First-principles data

| Crystal | Case | Theory | Remark | Activation free energy at 25 °C (largest rise from the reactants or any earlier minimum) [kJ/mol] |
|---|---|---|---|---|
| aqueous In-O scission with the HF/H3O⁺ pair as the etchant (InF2(H2O)-OIn(OH)2(H2O) cluster for In2O3) | 3 extra explicit H2O, [etchant] = 1 M (pre-associated), not the lowest path found, metal first coordinates the incoming group | ωB97M-V/SMD//B3LYP-D4 | this method missed its lab check; the metal has fewer neighbors than in many solids, so may react far more easily than its film; the metal may hold too few waters; ωB97M-V's barriers on metals are below measured ones; forms with a further bridge, which can be much lower, were left out | 54.8 |